DFT results

| Crystal | Symmetry | Theory | Remark | Result |
|---|---|---|---|---|
| Al2 Au2 S3 Se1 | No. 1 | r2SCAN meta-GGA | - | conduction-band effective mass 0.31 m_0 |
| Bi4 Ge1 S1 Te6 | No. 164 | rVV10 | without LO-TO splitting | highest phonon wavenumber at q = 0 (without LO–TO splitting) 195 cm-1 |